{"compound": "zinc-blende CdS", "space_group": "#216", "method": "GW (G0W0@PBE)", "calculated smallest direct gap [eV]": 1.921, "lab value": "band gap = 2.4 eV (zincblende, 300 K, direct)"}